Simulation summary

Within HISS, intermetallic W2MoCo3 (#25) (-2.4% biaxial strain in the (010) plane) is found to have a volume of 12.5 Å³ per atom. LaGaN2 (P3121) was studied in DD-r2SCANH, where its theoretical band gap equals 4.01 eV. Within HSE06+D3(BJ), Cl4KSb (#12) is found to have a theoretical smallest direct gap of 2.883 eV and a hole mass (harmonic mean over directions) of 1.324 m_e. Within PET-OMat-S (machine-learned potential), intermetallic Ta3Cu5 (#65) (remark: doubtful: it relaxed to a cell whose proportions differ from the given one's by over 8%) is found to have a bulk modulus of 172 GPa.